crystal & space group & case & functional & remark & result \\
\hline
VSn2S6 & R-3 & - & PBEsol+DMFT & - & largest lasting moment of a d shell in the paramagnet 0.581 μB; largest instantaneous moment of a d shell 1.836 μB; mass enhancement of the quasiparticles 1.452 \\
HgSbAs & R3m & - & HSE06 & doubtful: it includes the strain energy of another functional's geometry & formation energy 0.08 eV/atom \\
Ta3NbRu4 & I4/mmm & - & optB88-vdW & doubtful: it includes the strain energy of another functional's geometry & energy of mixing from TaRu and NbRu in the P4/mmm structure 0.058 meV/atom \\
TaMo3S4Te4 & Pm & neutral Te vacancy (site 2 of 4), 24-atom cell & r²SCAN & - & density of states within about 0.4 eV of the Fermi level 0.202 states/eV per atom \\
InCd₅Pd₂ & P3m1 & - & PET-OMat-S (machine-learned potential) & - & volume 20.9 Å³/atom \\
Ga5N2As2Sb & R3m & - & MACE-MPA-0 (machine-learned potential) & - & elastic constant C44 22.45 GPa; Poisson's ratio (Hill average) 0.368; longitudinal speed of sound in a polycrystal 4.182 km/s; transverse speed of sound in a polycrystal 1.911 km/s; elastic Debye temperature 238.7 K \\
Al₅AuPtSr & Imm2 & - & PET-OMAD-S (machine-learned potential) & - & lowest optical phonon at the zone centre (negative if imaginary) 72.52 cm⁻¹ \\
AgScSrSSe₂ & Cmcm & (110) face, 3.8 Å film & r²SCAN & - & ionization potential 4.89 eV \\
Be2Ge2P3As & C2 & Ga substituting for Be, 1 in 8 & rev-vdW-DF2 & doubtful: it includes the strain energy of another functional's geometry & substitution energy 0.98 eV \\
Al₄MgSr & P6/mmm & (101̄0) face, 12.0 Å film & PET-OMat-S (machine-learned potential) & - & surface energy 0.87 J/m2 \\
orthorhombic PbBaO₃ & - & neutral Xe interstitial (Xeᵢ), 30-atom cell & r²SCAN & - & largest shift of a host atom 2.858 Å \\
InAlGa₂Cu₄Co₄Ti₄ & I4̄2m & - & PET-OMat-S (machine-learned potential) & - & bulk modulus 148 GPa \\
AlCu₂Pd & F4̄3m & (110) face, 6.3 Å film & TM & doubtful: it includes the strain energy of another functional's geometry & surface energy 1.88 J/m2 \\
TiAg₂Cs₂Te₄ & P2 & - & PBEsol & - & hole mass (harmonic mean over directions) 0.658 m_e \\
Au₂IrMg₃ & P4/mmm & (101) face, 15.0 Å film & r²SCAN & - & density of states within about 0.2 eV of the Fermi level 0.365 states/eV per atom \\
Au₂InSb & R3̄m & (112̄0) face, 6.3 Å film & HSE06 & doubtful: the cell's symmetry or starting geometry may have kept it from a lower structure & density of states within about 0.2 eV of the Fermi level 0.515 states/eV per atom \\